Computed values

Crystal	Symmetry	Case	Method	Remark	Result
amorphous In-Ga-Zn-O (In:Ga:Zn = 1:3:2)	-	O atom (bonded to 1 In, 1 Ga and 1 Zn; 3.11 Å from the defect) at an O vacancy holding two H (charge 0; as two H on metals; the missing O was bonded to 2 In, 1 Ga and 1 Zn; nearest metals In at 1.6 Å, Ga at 1.8 Å, Zn at 2.7 Å, In at 3.3 Å and Ga at 3.8 Å)	r²SCAN	not checked against measurements; a learned potential made the glass; the structure isn't a minimum in HSE06; includes a lasting rearrangement of the glass; with the core hole its sign may differ	initial-state O 1s core-level shift (CLS) from the mean O binding energy in the defect-free film 0.05 eV; O 1s binding energy shift in the initial-state approximation, relative to the same atom without the defect 0.10 eV
Mo3Al	Pm-3n	aluminum-site cobalt	r²SCAN	not checked against measurements	relative formation energy of Co (most stable site = 0) under extreme Mo-rich conditions, at which a native defect forms at no energy cost 0.00 eV; relative formation energy of Co (most stable site = 0) under extreme Al-rich conditions, at which a native defect forms at no energy cost 1.18 eV; relative formation energy of Co (most stable site = 0) at chemical potentials midway between the two limits 0.00 eV
gaseous IrH(chd)⁻	-	anion of: (1,3-cyclohexadiene)hydridoiridium	ωB97M-V//ωB97X-D3(BJ)	-	ground-state 2S + 1 value 2
m-phase (P21/c) HfO2 containing 12.5 at.% Al on a cation basis and compensating V_O on 3.12% of the O sites, with Al successively filling adjacent cation planes parallel to (001) of the polar phase	-	stress-free, Hf28Al4O62 cell	LDA	not checked against measurements	total energy relative to the ferroelectric orthorhombic phase (Pca21) -25.0 meV per formula unit
missing O atom near the interface of amorphous Al2O3 with amorphous InGaZnO4	-	3.8 Å into the amorphous InGaZnO4 from interface 1, at a site bonded to 3 Ga	r²SCAN	one site in one model; shallow levels aren't counted; a nearby site is lower; a lower state of another sort isn't counted; a lower structure may be missing	stable defect charge from VBM to CBM of amorphous InGaZnO4 2 e
free-standing 2H-MoS2 monolayer with an adsorbed C atom	-	-	dielectric-dependent range-separated hybrid r2SCAN	the same atoms are lower as another defect; such values missed their lab check	ε(2+/+) − E_v 0.16 eV; E_c − ε(2+/+) 2.59 eV; (+2/+1) charge transition level relative to the vacuum level -6.50 eV; ε(+/0) − E_v 1.07 eV; E_c − ε(+/0) 1.69 eV; (+1/0) charge transition level relative to the vacuum level -5.59 eV
gas-phase dissociative ionization e⁻ + CF3C≡CH → CF3⁺ + C2H + 2 e⁻	-	parent molecule: 3,3,3-trifluoropropyne	ωB97M-V//ωB97X-D3(BJ)	-	reaction threshold energy from thermochemistry at 0 K 14.43 eV
surface reaction Al(acac)I2(ads) → AlI2(ads) + acac(ads) on CoAl(110) with Al/Co termination	-	acac: acetylacetonate	harmonic transition-state theory on optB88-vdW//rev-vdW-DF2	the same calculation in rev-vdW-DF2 missed its lab check on barriers; an adsorbate has partly split; the program warned about an electronic state; the barrier may be far too high, as the path may not begin at the reactant's lowest pose	log10 of the rate constant of the forward reaction in s⁻¹ at 200 °C -4.3; log10 of the rate constant of the forward reaction in s⁻¹ at 300 °C -1.6; log10 of the rate constant of the forward reaction in s⁻¹ at 400 °C 0.3
NiAl(110) at a terrace Cl density of 4.3 per nm²	-	etch step *NiCl + *Cl → NiCl2(g) (the Ni is an adatom, and takes Cl from the terrace), 0.92 nm² cell	r2SCAN+rVV10	not checked against measurements; the product is barely a minimum	reaction energy to the adsorbed products, before desorption 0.03 eV
LuAl	Pbcm	r2SCAN structure, axes c < a < b	r2SCAN + Boltzmann transport with a constant mean free path	not checked against measurements	orbital contribution to the transverse MR ratio (3-axis avg., B·λ = 100 T·nm) 4.5 %; orbital contribution to the transverse MR ratio (3-axis avg., B·λ = 1000 T·nm) 97 %; three-axis-averaged longitudinal orbital magnetoresistance at Bλ = 100 T·nm 1.8 %; three-axis-averaged longitudinal orbital magnetoresistance at Bλ = 1000 T·nm 20 %
amorphous TiO2 with 4.1 OH per nm²	-	reaction MoCl5 → MoCl4* + Cl* at a full inhibitor layer of 3-hexyne (bound by hexyne + H* → C6H11*; 2.7 per nm²), 1.46 nm² cell, gas at 10 Pa	transition-state theory on rev-vdW-DF2//r2SCAN+rVV10	not checked against measurements; from a constrained structure, not a true saddle; one patch of a glass that a learned potential made; with estimated vibrations	log10 k_fwd (k_fwd in s⁻¹, adsorbed reactant) at 400 °C 6.6
reaction Ru(Me-amd)* + H* → Ru* + HMe-amd* on Ru(10-15)	-	HMe-amd: N,N'-dimethylacetamidine, Me-amd: N,N'-dimethylacetamidinate	harmonic transition-state theory on optB88-vdW//rev-vdW-DF2	the same calculation in rev-vdW-DF2 missed its lab check on barriers; the saddle is only one stage's, and another may be higher; DFT didn't follow the whole path	log10 of the site-normalized forward rate constant in s⁻¹ at unit coverages, 200 °C -5.6; log10 of the site-normalized forward rate constant in s⁻¹ at unit coverages, 300 °C -2.6; log10 of the site-normalized forward rate constant in s⁻¹ at unit coverages, 400 °C -0.4; base-10 logarithm of the per-site reverse rate constant in s⁻¹ at 300 °C and unit coverages 2.2
HCl on the bare tungsten (110) surface	-	coverage 0.88 per nm², intact	RPBE	the same calculation in r2SCAN+rVV10 missed its lab check; at best metastable, as a reacted form is lower in r2SCAN+rVV10	adsorbate binding energy E_b (more negative = stronger binding) -0.04 eV
H transfer from adsorbed HCOOH to adsorbed acac, giving Hacac* + HCOO*, on Mo(111)	-	Hacac: acetylacetone (enol), acac: acetylacetonate	harmonic transition-state theory on RPBE//rev-vdW-DF2	-	log10 of the site-normalized forward rate constant in s⁻¹ at unit coverages, 200 °C 3.4; log10 of the site-normalized forward rate constant in s⁻¹ at unit coverages, 300 °C 4.9; log10 of the site-normalized forward rate constant in s⁻¹ at unit coverages, 400 °C 6.0; base-10 logarithm of the per-site reverse rate constant in s⁻¹ at 300 °C and unit coverages 5.1
diamond cubic Si	-	nitrogen–vacancy pair, charge 0, spin 1/2, about Cs symmetry, nucleus: Si with 4 Si at 2.36 Å, 5.92 Å from the atom with the most spin, mean of 2 alike	DD-PBE0 on HSE06 geometries	the isotropic part lacks core polarization	²⁹Si isotropic hyperfine coupling constant -11.9 MHz; anisotropic HF interaction constant b for ²⁹Si (defined by A∥ = a + 2b) -2.07 MHz
vapor-phase conversion of MoO2F2 and Al(CH3)2Cl into MoO2ClF and Al(CH3)2F by exchange of ligands	-	-	CCSD(T)//ωB97X-D3(BJ)	not checked against measurements	enthalpy of reaction at 298 K -32.2 kJ/mol
HCO on the Sc/Si-terminated ScSi(010) surface (c < a < b setting)	-	-	rev-vdW-DF2	the program warned about an electronic state	smallest bond length between C of the adsorbate and Si of the surface 1.86 Å; smallest bond length between C of the adsorbate and Sc of the surface 2.51 Å; smallest bond length between O of the adsorbate and Sc of the surface 2.14 Å; d_C–H of the adsorbed species 1.11 Å; d_C–O of the adsorbed species 1.42 Å
reaction Cu(hfac)2* → Cu(hfac)* + hfac* on Al-terminated θ-CuAl2(001) precovered with 3.8 C2H5 per nm²	-	1.83 nm² cell, hfac: hexafluoroacetylacetonate	rev-vdW-DF2	the surface itself rearranges; further bonds break past the saddle	d(Cu–O) at the transition state for the bond being cleaved 2.67 Å; modulus of the imaginary harmonic frequency of the transition structure on a rigid slab 55 cm⁻¹; ZPE correction to E_a,fwd 0.02 eV
gas-phase dissociative electron attachment e⁻ + Mo(NtBu)Cl → MoCl + NtBu⁻	-	-	ωB97M-V//ωB97X-D3(BJ)	not checked against measurements	reaction threshold energy from thermochemistry at 0 K 4.21 eV
OH-covered wurtzite ZnO(0001) with 5.6 bridging OH groups per nm²	-	reaction OH* + EtSH → SEt* + H2O (surface group's replacement), 1.08 nm² cell	rev-vdW-DF2//r2SCAN+rVV10	not checked against measurements; a higher saddle may lie on the way; the polar slab has an unscreened field; the product isn't quite the equation's; the saddle covers only a later part of the step	energy barrier measured from the start of the path 0.05 eV; transition state energy with respect to the isolated reactants -1.61 eV; reverse barrier from the adsorbed products 0.01 eV; overall barrier height, largest energy difference between any state and a later, higher one, counting desorption 1.03 eV
gas-phase electron-impact dissociative ionization e + Rh(NH2)3 → Rh(NH2)2⁺ + NH2 + 2e	-	-	r2SCAN-D4//ωB97X-D3(BJ)	not checked against measurements; a ground state's spin is unsure	reaction threshold energy from thermochemistry at 0 K 10.56 eV
the gas-phase dissociative electron attachment e⁻ + SnCl(OEt) → Sn(OEt) + Cl⁻	-	-	PBE0-D3(BJ)//ωB97X-D3(BJ)	not checked against measurements	reaction threshold energy from thermochemistry at 0 K 0.64 eV
amorphous In-Ga-O with In:Ga = 1:5	-	O atom (bonded to 2 In and 2 Ga; 3.66 Å from the defect) at an O vacancy (charge +2; the missing O was bonded to 3 Ga; nearest metals Ga at 2.0 Å, Ga at 2.1 Å, Ga at 2.5 Å, In at 3.0 Å and Ga at 3.3 Å)	r²SCAN	such values missed their lab check; a learned potential made the glass	C_Q(¹⁷O) 1.90 MHz; quadrupolar asymmetry 0.66
m-ZrO2 (-111) slab in vacuum (P21/c, 3 cation layers)	-	in-plane lattice relaxed, with areas as cut, bare	one-shot HSE06 on r2SCAN+rVV10 orbitals and geometries	not checked against measurements; the k-mesh can miss a band edge	ionisation energy I (mean of top and bottom faces) 7.68 eV; average electron affinity (EA) of the top and bottom surfaces 2.42 eV; computed VBM–CBM gap (counting any surface states) 5.3 eV
an O vacancy in amorphous InGaZnO4 (cooled at 270 K/ps)	-	mean over samples	DD-PBE0 + transition-state theory with r2SCAN prefactors	a learned potential made the glass; not checked against measurements	activation energy of the defect diffusion coefficient, charge +2, 100–400 °C 1.48 eV
La7Ni3	P63mc	r2SCAN structure	r2SCAN with spin–orbit coupling + Boltzmann transport with a constant mean free path	not checked against measurements	orbital contribution to the transverse MR ratio (3-axis avg., B·λ = 100 T·nm) 5.8 %; orbital contribution to the transverse MR ratio (3-axis avg., B·λ = 1000 T·nm) 120 %; three-axis-averaged longitudinal orbital magnetoresistance at Bλ = 100 T·nm 2.7 %; three-axis-averaged longitudinal orbital magnetoresistance at Bλ = 1000 T·nm 36 %
the reaction Nb(N(CH3)2)5(g) + 2 SiCl4(g) + 3/2 H2(g) → NbSi2(s) + 5 HCN(g) + 5 CH4(g) + 8 HCl(g)	-	-	optB88-vdW//rev-vdW-DF2	this method missed its lab check, putting depositions too far uphill	ΔE_elec of reaction 11.87 eV; ΔG at 200 °C with each gas at 1 bar 1.00 eV; ΔG at 300 °C with each gas at 1 bar -1.00 eV; ΔG at 400 °C with each gas at 1 bar -2.99 eV
amorphous In-Ga-Zn-O (In:Ga:Zn = 2:1:1)	-	Zn atom (bonded to 4 O; 3.92 Å from the defect) at an O vacancy holding one H (charge +1; as H on metal; the missing O was bonded to 3 In and 1 Zn; nearest metals In at 1.9 Å, In at 2.5 Å, Zn at 2.6 Å, In at 2.7 Å and In at 3.3 Å)	r²SCAN	such values missed their lab check; a learned potential made the glass; includes a lasting rearrangement of the glass	QCC C_Q for Zn-67 24.8 MHz; quadrupolar asymmetry 0.64
V_O–N complex near the a-Al2O3/a-InGa3Zn2O8 interface	-	1.2 Å into the amorphous Al2O3 from interface 1	HISS	one site in one model; the same calculation in HSE06 missed its lab check	E_t − E_v (+2/+1), a-InGa3Zn2O8 2.04 eV; E_t − E_v (+1/0), a-InGa3Zn2O8 2.26 eV; E_t − E_v (0/-1), a-InGa3Zn2O8 2.71 eV
amorphous In-Ga-Zn-O (In:Ga:Zn = 1:2:1)	-	O atom (bonded to 1 In, 2 Ga and 1 Zn; 2.88 Å from the defect) at interstitial H (charge -1; as H on metal; nearest metals Ga at 1.5 Å, Ga at 2.7 Å, In at 2.8 Å, Ga at 3.0 Å and Ga at 3.0 Å)	HSE06 on r2SCAN geometries	such values missed their lab check; a learned potential made the glass; usually not the lowest form at this charge; includes a lasting rearrangement of the glass; the sign means little, as η is near 1	C_Q(¹⁷O) -2.22 MHz
C occupying one N lattice site in an orthorhombic-phase Hf0.5Zr0.5O2 stack with TiN(111) top and bottom electrodes and excess O at an areal density of 5.6 nm⁻²	-	1.1 Å inside the electrode from interface 1, at a site bonded to 6 Ti, 6.3×10¹³ per cm²	PBEsol	one site in one model; the oxide holds a little charge at the Fermi level; only its sign was checked against measurements	electron barrier shift (positive for an increase in effective work function) 0.00 eV
a shorted capacitor of polar (Pca21) ZrO2 (001) between VO2-ended SrVO3(001) electrodes	-	8 cation planes thick, cubic perovskite SrVO3 strained to fit the film, abrupt single-domain model, polarization counted from cubic fluorite	r2SCAN+rVV10	this method missed its lab check; the electrode is strained by up to 6.3%; an electrode reconstructed; sensitive to spin; includes any change in the interface's bonding	change in electron Schottky barrier height on polarization reversal (P away from minus toward the electrode) -1.08 eV; n-type SBH difference between polarization states (away from minus toward the electrode, scaled to large film thickness) -0.82 eV; effective screening length -0.067 Å